DFT results

monoclinic Ag2Al2Se3S (C2) / HSE06 hybrid DFT / valence band complexity factor N_v*K* from HSE06: 1.7 / hole mass m_h along the lowest-mass direction with the HSE06 hybrid functional: 0.73 m_0 / maximum effective mass of holes over all directions with the HSE06 hybrid functional: 2.15 m_0 / minimum vertical separation between the two highest valence bands near the VBM (HSE06): 0.18 eV / assured HSE06 complexity factor for holes: 1.3 / assured hole density-of-states effective mass (HSE06): 1.19 m_0
hexagonal V12Al3C8 (P63/mcm), v_C× defect / r2SCAN meta-GGA / energy to create a vacancy of the most electronegative constituent: 1.74 eV / total magnetic moment change ΔM upon vacancy formation: 0.00 μ_B
ferroelectric LiTaO3 (R3c) / r2SCAN meta-GGA / hole polaron level above the VBM: 2.25 eV / self-trapped hole (STH) binding energy: 0.791 eV
Zn5In2S8 (C2) / r2SCAN meta-GGA / formation energy per atom: -0.89 eV/atom
(210)-oriented cubic LiPd2Be surface (Fm-3m) / r2SCAN meta-GGA / surface energy γ: 1.55 J m⁻²
GdCo2B2C (I4/mmm) / r2SCAN meta-GGA / total magnetic moment per atom: 0.00 μB/atom
(001)-oriented stannite CuZn2GaSe4 surface, slab: large / the study of adsorption in HSE06 (starting from r2SCAN's structures) / HSE06 adsorption energy of CO: -0.10 eV
orthorhombic Y5Pd2Te2 (Cmce) / DFT (PBEsol) / shear modulus μ: 22 GPa / Young's modulus E: 60 GPa